First-principles data

Within PET-OMAD-S+D3(BJ) (machine-learned potential), the (010) surface of AuGaSe2 (space group Pna21) (8.5 Å film) is found to have a surface energy of 0.44 J/m².
A two-dimensional (2D) nanosheet of Th2S2SeH2 (space group R-3m, #166) (2 ML) was studied in r2SCAN+rVV10, where its electron affinity equals 4.44 eV.
A (100) slab of TaGa2Al (space group I4/mmm, #139) (7.6 Å thick film) was studied in r²SCAN, where its work function equals 4.36 eV.
Within HSE, a neutral Au-on-Pd antisite in SrPd3Au2 (space group P6/mmm) (36-atom cell) is found to have a density of states within about 0.4 eV of the Fermi level of 0.305 states/eV per atom.